r2SCAN+rVV10 predicts that single F atom adsorbed on an a-SiO2 slab bearing 4.1 OH per square nanometre (adsorbate loading of 0.69 per nm²) (remark: this method missed its lab check; one small patch, and a learned potential made the glass; the surface is metastable, as it has a lower form; a bond of the surface opens) has an electronic adsorption energy ΔE_ads, exothermic negative of -2.01 eV and a ΔE_ads relative to ½ F2(g) of -1.15 eV.

a collision-limit estimate on PBE0-D3(BJ) gives the gas-phase reaction Hf(OMe)4(OMe2) → Hf(OMe)4 + Me2O (remark: not checked against measurements; at the collision or kT/h limit) a log10 of an upper bound on the high-pressure rate constant in s⁻¹ at 200 °C of 13.0 and a log10 of an upper bound on the high-pressure rate constant in s⁻¹ at 300 °C of 13.1.

LAK on r2SCAN geometries predicts that a Ga atom (bonded to 4 O; 2.95 Å from the defect) at interstitial H (charge -1; as a hydroxyl; nearest metals Zn at 2.5 Å, In at 2.7 Å, Ga at 2.9 Å, In at 3.0 Å and In at 3.0 Å) in a-InGaZnO4 model prepared by cooling at 270 K/ps (remark: such values missed their lab check; a learned potential made the glass; it may ionize in a larger cell; metals trap two of the electrons, and in HSE06 such forms are almost never as stable as charge +1) has a C_Q(⁷¹Ga) of 18.4 MHz.

optB88-vdW//rev-vdW-DF2 gives C2H2(a) → CHC(a) + H(a) on the Mo(110) surface with a preadsorbed oxygen density of 10.7 atoms/nm² (supercell area of 1.12 nm²) (remark: the same calculation in rev-vdW-DF2 missed its lab check on clean surfaces' barriers; the layer rearranges into a lower form than its reference; the layer has a lower arrangement that the search missed; the layer rearranges into a higher form than its reference, and a lower one may exist) an Ea,rev (from separately adsorbed products) of 0.96 eV.

r2SCAN meta-GGA gives cubic Ir2La (Fd-3m) (r²SCAN geometry) a ρλ at constant λ of 31.0 ×10⁻¹⁶ Ω m².

BEEF-vdW on rev-vdW-DF2 geometries gives an ordered monolayer of the thiol C12H10S (R-SH → RS* + ½ H2, R = biphenyl-4-yl) on bare Cu(111) surface (surface density 5.21 molecules per nm², 2 in each cell) (remark: this kind of calculation missed its lab check; without the metal adatoms that real thiolates bind; such changes were mostly too negative) a WF shift vs. uncoated substrate of -1.43 eV.

r2SCAN on PBEsol geometries predicts that a random distribution of interstitial carbon in hexagonal Ru (P6_3/mmc) (6.2 for every 100 atomic sites of the perfect crystal) has a density of states at the Fermi level of 0.75 states/(eV atom).

r2SCAN+rVV10 predicts that wurtzite-type Al0.67Sc0.33N with gallium substituted on 16.7% of the cation sites ((0001) film, equibiaxial strain +1%, one SQS realization, cell contents Al24Sc16Ga8N48) (remark: not checked against measurements) has an open-circuit longitudinal sound velocity along the c axis of 8.14 km/s.